{"formula": "4H-SiC (space group P6₃mc) in which Pb replaces 6.25% of the Si atoms (3.0×10²¹ cm⁻³)", "case": "periodic array of neutral dopants, site beside 4 C (hexagonal), at the undoped r2SCAN lattice, a competing form, moved to the site beside 4 C (quasi-cubic), site symmetry 3m", "xc": "r2SCAN", "remark": "not checked against measurements", "relative energy ΔE with respect to the lowest-energy configuration of site symmetry 3m [eV]": 0.10, "average distance from Pb to its nearest neighbors [Å]": 2.107, "shortest Pb nearest-neighbor distance [Å]": 2.101, "max. Pb NN distance [Å]": 2.126, "off-site displacement of the lead atom [Å]": 0.06}
{"formula": "cubic BN (F-43m) with C on 1.56% of the B sites (1.3×10²¹ cm⁻³)", "case": "periodic array of neutral dopants, at the undoped r2SCAN lattice, a competing form, site symmetry -43m", "xc": "r2SCAN", "remark": "not checked against measurements", "relative energy ΔE with respect to the lowest-energy configuration of site symmetry 3m [eV]": 0.45, "average distance from C to its nearest neighbors [Å]": 1.510, "off-site displacement of the carbon atom [Å]": 0.00}